According to PBEsol, Sc2NiGa (P4/mmm, No. 123) has a density of states within about 0.2 eV of the Fermi level of 0.598 states/eV per atom, a mean Fermi velocity of 3.743 10⁵ m/s, a shear modulus (Hill average) of 45.29 GPa, a Young's modulus (Hill average) of 118.2 GPa, an elastic constant C11 of 149.0 GPa and an elastic constant C12 of 73.69 GPa.